Calculated properties

- cubic BeTiIrAl (F-43m, cubic): HSE06 electron effective mass 2.56 m0
- rhombohedral Cu3TaS3Te (R3m, rhombohedral), uniaxial strain ε = -2% along [1-100]: r2SCAN electron effective mass 1.10 m0
- tetragonal LiAgIn2Se4 (I-4, tetragonal): r2SCAN electron effective mass 0.16 m0
- trigonal Cd5ZnS3Se3 (P3m1, trigonal), -2.25% (10-10) biaxial strain: r2SCAN electron effective mass 0.14 m0
- tetragonal AgAuZnSiS4 (I-4, tetragonal): r2SCAN electron effective mass 0.20 m0
- orthorhombic PbTiO3 (Amm2, orthorhombic): r2SCAN electron effective mass 0.90 m0
- triclinic C8H14O4 (P1, triclinic), -1% (010) biaxial strain: rVV10 (remark: doubtful: the cell may not be fully relaxed) electron effective mass 6.64 m0
- monoclinic Mg2CdSn3O6 (Cm, monoclinic), +6.75% [100]/[010] shear strain: r2SCAN+D3(BJ) electron effective mass 0.30 m0
- monoclinic Li2ZnSnS4 (Pc, monoclinic): PBEsol+U electron effective mass 0.37 m0
- triclinic C9H9ClN2O2 (P-1, triclinic), +2.4% (001) biaxial strain, out-of-plane dimension fixed: r2SCAN+D3(BJ) (remark: doubtful) electron effective mass 2.90 m0
- Na2FeC5N6H4O3 (Pnnm), -1% biaxial strain in the (001) plane: PBEsol (remark: doubtful) electron effective mass 9.20 m0
- hexagonal NaInAsH (P63mc, hexagonal): PBEsol electron effective mass 0.08 m0
- trigonal Mg5HgS4Se2 (P3m1, trigonal), -4.5% (11-20) biaxial strain: r2SCAN electron effective mass 0.25 m0
- LuBiO4 (P2/c): r2SCAN electron effective mass 0.29 m0
- cubic SrCa3Po4 (Pm-3m, cubic), +1.5% (110) biaxial strain, out-of-plane dimension fixed: PBEsol electron effective mass 0.34 m0
- orthorhombic SrCaMgPAs (Cmc21, orthorhombic): GLLB-SC electron effective mass 0.38 m0
- tetragonal Nb2Rh2TlSb (I-42d, tetragonal): LDA electron effective mass 0.25 m0
- tetragonal MgCu2GeSe4 (I-42m, tetragonal): r2SCAN electron effective mass 0.09 m0
- tetragonal KCuSe (P4/nmm, tetragonal): r2SCAN electron effective mass 0.16 m0
- monoclinic Ga2SSeTe (Cm, monoclinic): r2SCAN electron effective mass 0.22 m0
- monoclinic SnTeS4 (P2/m, monoclinic), +3% [100]/[010] shear strain: rev-vdW-DF2 electron effective mass 0.37 m0
- tetragonal GaAl4N5 (I4/m, tetragonal), uniaxial strain ε = -4.5% along [100]: HSE06 electron effective mass 0.38 m0
- tetragonal Ca3Hf2S7 (I4/mmm, tetragonal): r2SCAN electron effective mass 0.27 m0
- rhombohedral C4Cl3CoO4Pb (R3, rhombohedral), constrained to the C4Cl3CoO4Ge lattice: HSE06+D3 electron effective mass 2.44 m0